Simulation summary

Task: estimate the r2SCAN result for HfZrCuIn [P4mm].
Answer: DOS at EF with SOC 0.61 per eV per atom

Q: What does r2SCAN give for ZrAlSb2 [Amm2, #38]?
A: The main component Vzz of the EFG tensor at Zr is 1.64 ×10²¹ V/m², the asymmetry parameter η of the Zr EFG tensor is 0.66, the Zr quadrupolar coupling magnitude is 6.98 MHz, the maximum zirconium nuclear quadrupole resonance (NQR) frequency is 1.95 MHz, the main component Vzz of the EFG tensor at Al is 2.23 ×10²¹ V/m² and the asymmetry parameter η of the Al EFG tensor is 0.97.